Simulation summary

formula	symmetry	functional	result
Ag2LaSi2	I4/mmm	r²SCAN	shortest Si–Si bond length 2.34 Å; nearest-neighbour bond length d(Ag–Si) 2.62 Å; nearest-neighbour bond length d(La–Si) 3.27 Å
Hg2InKS4	I222	r2SCAN+rVV10	nearest-neighbour bond length d(Hg–S) 2.36 Å; nearest-neighbour bond length d(In–S) 2.48 Å; nearest-neighbour bond length d(K–S) 3.39 Å
C10H18O2	C2	r2SCAN+rVV10	nearest-neighbour bond length d(H–O) 0.99 Å; nearest-neighbour bond length d(C–H) 1.09 Å; shortest C–C bond length 1.34 Å
PdSbTe	P3m1	r²SCAN	nearest-neighbour bond length d(Pd–Sb) 2.69 Å; nearest-neighbour bond length d(Pd–Te) 2.72 Å
Cl4InKMn	P2_1/m	r2SCAN+U+rVV10	nearest-neighbour bond length d(Mn–Cl) 2.34 Å; nearest-neighbour bond length d(In–Cl) 3.07 Å; nearest-neighbour bond length d(K–Cl) 3.12 Å
BiGePd5	P4/mmm	r²SCAN	nearest-neighbour bond length d(Pd–Ge) 2.50 Å; nearest-neighbour bond length d(Pd–Bi) 2.86 Å
Hf3Ru2Ir	P4/mmm	r²SCAN	nearest-neighbour bond length d(Hf–Ru) 2.80 Å; nearest-neighbour bond length d(Hf–Ir) 2.81 Å
TlAgMnBr4	P21/m	r2SCAN+U+rVV10	nearest-neighbour bond length d(Mn–Br) 2.48 Å; nearest-neighbour bond length d(Ag–Br) 2.66 Å; nearest-neighbour bond length d(Tl–Br) 3.26 Å
C20H13BrClN3O	P-1	r2SCAN+rVV10	nearest-neighbour bond length d(C–H) 1.08 Å; nearest-neighbour bond length d(C–O) 1.22 Å; nearest-neighbour bond length d(C–N) 1.31 Å; shortest C–C bond length 1.38 Å; nearest-neighbour bond length d(C–Cl) 1.75 Å; nearest-neighbour bond length d(C–Br) 1.90 Å
Ge13Ru4Tm3	Pm-3n	r²SCAN	nearest-neighbour bond length d(Ru–Ge) 2.46 Å; shortest Ge–Ge bond length 2.61 Å; nearest-neighbour bond length d(Tm–Ge) 3.15 Å
CuLi2NpSe4	P2/m	r²SCAN	nearest-neighbour bond length d(Cu–Se) 2.53 Å; nearest-neighbour bond length d(Li–Se) 2.64 Å; nearest-neighbour bond length d(Np–Se) 2.72 Å
PdPtSc2	P4/mmm	r²SCAN	nearest-neighbour bond length d(Sc–Pd) 2.85 Å; nearest-neighbour bond length d(Sc–Pt) 2.85 Å
Co15Fe2La2	R-3m	r²SCAN	shortest Co–Co bond length 2.38 Å; shortest Fe–Fe bond length 2.38 Å; nearest-neighbour bond length d(La–Co) 3.05 Å
CsCe2S4	Pnma	r2SCAN+rVV10	nearest-neighbour bond length d(Ce–S) 2.74 Å; nearest-neighbour bond length d(Cs–S) 3.45 Å
Au3In6Sr	P2_1/m	r²SCAN	nearest-neighbour bond length d(Au–In) 2.76 Å; nearest-neighbour bond length d(Sr–In) 3.33 Å
C11H19NO5	P2_1	r2SCAN+rVV10	nearest-neighbour bond length d(H–O) 1.00 Å; nearest-neighbour bond length d(C–H) 1.09 Å; nearest-neighbour bond length d(C–O) 1.22 Å; nearest-neighbour bond length d(C–N) 1.34 Å